formula & symmetry & system & theory & calculated minimum direct energy gap [eV] & measured \\
\hline
rocksalt PbTe & - & - & GW (G0W0@PBE) & 1.127 & smallest direct gap 0.32 eV (rocksalt, 300 K) \\
ScTaO4 & Cmmm & - & LAK & 3.153 & - \\
PdPtS4O10 & P-1 & - & HSE06@PBE & 2.045 & - \\
ordered Cd$_{0.5}$Zn$_{0.5}$Te & R3m, rhombohedral & -0.75% biaxial strain in the (0001) plane & HSE06@PBE & 1.713 & - \\